{"formula": "C2H6ClNO4S2", "sg": "P2_1/c, no. 14", "xc": "r2SCAN+rVV10", "electron mass (at 6° from the normal to the bc plane) [m_e]": 0.88, "electron mass (at 6° from c) [m_e]": 8.2, "electron mass (along b) [m_e]": 11}
{"formula": "SrCa2Ti2O7", "sg": "P4_2/mnm, no. 136", "xc": "r²SCAN", "electron mass (in the ab plane) [m_e]": 0.49, "electron mass (along c) [m_e]": 15}
{"formula": "Ru3(CO)6Cl6·8H2O", "sg": "P-1", "xc": "r2SCAN+rVV10", "electron mass (at 3° from a) [m_e]": 5.0, "electron mass (at 3° from the normal to the ac plane) [m_e]": 24}
{"formula": "La5Os2O12", "sg": "C2/m, no. 12", "xc": "r²SCAN", "electron mass (along a) [m_e]": 4.7, "electron mass (along b) [m_e]": 18, "electron mass (normal to the ab plane) [m_e]": 28}
{"formula": "K2AsP2", "sg": "Fmmm, no. 69", "xc": "r2SCAN+rVV10", "electron mass (along a) [m_e]": 0.54, "electron mass (along c) [m_e]": 1.1, "electron mass (along b) [m_e]": 2.9}
{"formula": "Au3F8", "sg": "P2_1/c, no. 14", "xc": "r2SCAN+rVV10", "electron mass (at 17° from c) [m_e]": 4.3, "electron mass (along b) [m_e]": 5.9, "electron mass (at 17° from the normal to the bc plane) [m_e]": 25}
{"formula": "C16H20Co3N14O12", "sg": "P-1, no. 2", "xc": "r2SCAN+rVV10", "electron mass (at 11° from the normal to the ac plane) [m_e]": 10, "electron mass (at 12° from a) [m_e]": 16, "electron mass (at 14° from the normal to the ab plane) [m_e]": 48}
{"formula": "Cs2RbBi2Br9", "sg": "P321, no. 150", "xc": "r2SCAN+rVV10", "electron mass (in the ab plane) [m_e]": 0.39, "electron mass (along c) [m_e]": 0.83}